Computed values

| Formula | Space group | System | Method | Result |
|---|---|---|---|---|
| Pt2NiAg | - | (11-20) film, about 8 Å thick, with Zn for the outermost Ag | HSE06 | density of states N(E) averaged over approximately E_F ± 0.2 eV 0.288 states/eV per atom; spin polarisation near the Fermi level -23.52 %; largest on-site spin moment 1.398 μ_B |
| Co2NiCu(100) surface | I-4m2 | 5.3 Å film | r2SCAN | density of states N(E) averaged over approximately E_F ± 0.2 eV 0.843 states/eV per atom; largest on-site spin moment 2.000 μ_B |
| FeNi6 | I4/mmm | - | PBEsol | density of states N(E) averaged over approximately E_F ± 0.2 eV 1.328 states/eV per atom; spin polarisation near the Fermi level -72.49 %; arithmetic mean of the Voigt and Reuss shear moduli 106.5 GPa; VRH-averaged elastic modulus E 275.5 GPa; C11 396.3 GPa; C12 85.40 GPa |
| YAg2In | Fm-3m | (110) surface, 9.7 Å film | r2SCAN | density of states N(E) averaged over approximately E_F ± 0.2 eV 0.556 states/eV per atom |